Simulation summary

According to CHGNet 0.3.0 (machine-learned potential), rhombohedral BaVO2 in R-3m (remark: not the ground state; without LO-TO splitting) has an ω_max(Γ) of 425 cm⁻¹.
At the HSE06 level, tetragonal ZrIr2Ga in P4/mmm (remark: without LO-TO splitting) shows an ω_max(Γ) of 227 cm⁻¹.
At the PET-OMat-S (machine-learned potential) level, tetragonal TiGaAs in P4/nmm (remark: without LO-TO splitting) shows an ω_max(Γ) of 246 cm⁻¹.
According to PBEsol, monoclinic LaZrN2I in P2_1/m (pressure: 2 GPa) (remark: without LO-TO splitting) has an ω_max(Γ) of 668 cm⁻¹.
According to PET-MAD-S 1.6 (machine-learned potential), monoclinic PbHg4Te3Se2 in C2/m (remark: without LO-TO splitting) has an ω_max(Γ) of 144 cm⁻¹.
According to HSE06, trigonal LuAl2Si2 in P-3m1 ((0001)-plane biaxial strain: +1.6%, cell clamped out of plane) (remark: without LO-TO splitting) has an ω_max(Γ) of 370 cm⁻¹.
According to Stillinger-Weber (force field), tetragonal Cd5S3Te2 in I-4m2 ([001] axis strained uniaxially by -0.75%) (remark: without LO-TO splitting) has an ω_max(Γ) of 376 cm⁻¹.
At the MACE-MPA-0 (machine-learned potential) level, hexagonal Mg6PdIn2 in P-62m (remark: without LO-TO splitting) shows an ω_max(Γ) of 217 cm⁻¹.
According to r2SCAN, In5NP4 in R3m (+3% uniaxial strain along [0001]) (remark: without LO-TO splitting) has an ω_max(Γ) of 488 cm⁻¹.
At the PBEsol level, tetragonal YTaAs in I4/mmm (under biaxial strain of +2.25% in the (001) plane) (remark: without LO-TO splitting) shows an ω_max(Γ) of 208 cm⁻¹.
According to PET-MAD-S 1.6 (machine-learned potential), trigonal In5AlAs3P3 in P3m1 (remark: without LO-TO splitting) has an ω_max(Γ) of 387 cm⁻¹.
At the rVV10 level, monoclinic Ga4Te3Se in Pm ([100]–[010] shear strain: +3%) (remark: without LO-TO splitting) shows an ω_max(Γ) of 267 cm⁻¹.
According to SevenNet-0 (machine-learned potential), MgSnF6 in C2/m (remark: without LO-TO splitting) has an ω_max(Γ) of 613 cm⁻¹.
According to PET-OMAD-S (machine-learned potential), orthorhombic Ca2ScSe3 in Immm (remark: without LO-TO splitting) has an ω_max(Γ) of 243 cm⁻¹.
At the PBEsol level, Y2In3Ga3P8 in P3m1 (remark: without LO-TO splitting) shows an ω_max(Γ) of 381 cm⁻¹.
According to rVV10, trigonal Zr3SeTe5 in P3m1 (under biaxial strain of +0.8% in the (0001) plane) (remark: without LO-TO splitting) has an ω_max(Γ) of 214 cm⁻¹.
At the CHGNet 0.3.0 (machine-learned potential) level, L12 TiIr3 in Pm-3m (pressure: 10 GPa) (remark: without LO-TO splitting) shows an ω_max(Γ) of 178 cm⁻¹.
According to r2SCAN, tetragonal Al5P4As in I-4 (pressure: 1 GPa) (remark: without LO-TO splitting) has an ω_max(Γ) of 443 cm⁻¹.
At the PBEsol level, monoclinic InGa2PSb2 in Cm (remark: without LO-TO splitting) shows an ω_max(Γ) of 337 cm⁻¹.
According to r2SCAN+D3(BJ), B1 MgSe ([001] axis strained uniaxially by +2.4%) (remark: without LO-TO splitting) has an ω_max(Γ) of 206 cm⁻¹.
According to PET-OMat-S (machine-learned potential), cubic Hf2RuPd in Fm-3m (remark: without LO-TO splitting) has an ω_max(Γ) of 143 cm⁻¹.
At the HSE06 level, W in Pm-3n (-2.4% biaxial strain in the (110) plane) (remark: without LO-TO splitting) shows an ω_max(Γ) of 276 cm⁻¹.
According to PET-MAD-S 1.6 (machine-learned potential), orthorhombic Cu2GeTe3 in Imm2 (under biaxial strain of -1% in the (010) plane) (remark: without LO-TO splitting) has an ω_max(Γ) of 217 cm⁻¹.
At the PBEsol level, rhombohedral Ga4AlN2As3 in R3m (remark: without LO-TO splitting) shows an ω_max(Γ) of 677 cm⁻¹.